{"compound": "wurtzite GaN", "system": "Be–Fe defect pair (Be_Ga–Fe_Ga), charge -1, spin 5/2, about C1 symmetry, nucleus: Be with 4 N at 1.82 to 1.84 Å, part of the defect, 3.13 Å from the atom with the most spin", "method": "r2SCAN on HSE06 geometries", "A_iso(⁹Be) [MHz]": -0.44, "⁹Be anisotropic hyperfine parameter b (A∥ = a + 2b) [MHz]": -0.35, "e²qQ/h (⁹Be) [MHz]": -0.06, "spin density integrated over the atom's Voronoi cell [electrons]": 0.013}